r2SCAN+rVV10 predicts that RbK2Cu2Cl6 in C2/m has a site moments (Cu) of 0.34 μB.

DFT-r2SCAN predicts that Fe₃MnTa₂ in P6₃/mmc has a site moments (Mn) of 2.60 μB.

DFT-r2SCAN predicts that Al₂Fe₃ in Fdd2 has a site moments (Al) of -0.09 μB.

DFT-r2SCAN predicts that GaFe₄Ta in F4̄3m has a site moments (Ta) of -0.77 μB, a site moments (Fe) of 2.34 μB and a site moments (Ga) of -0.08 μB.

DFT-r2SCAN gives GaRuCrHf in F4̄3m a site moments (Hf) of -0.09 μB, a site moments (Cr) of 3.09 μB, a site moments (Ru) of -0.04 μB and a site moments (Ga) of -0.07 μB.

DFT-r2SCAN gives Rb3Na2PuF9 in P-3m1 a site moments (Pu) of 3.50 μB.

DFT-r2SCAN predicts that GaCuZrSc in F4̄3m has a site moments (Sc) of 0.26 μB, a site moments (Zr) of 0.33 μB, a site moments (Cu) of 0.05 μB and a site moments (Ga) of -0.03 μB.

DFT-r2SCAN predicts that Na3Pb2TcO6 in C2/m has a site moments (Tc) of 1.30 μB.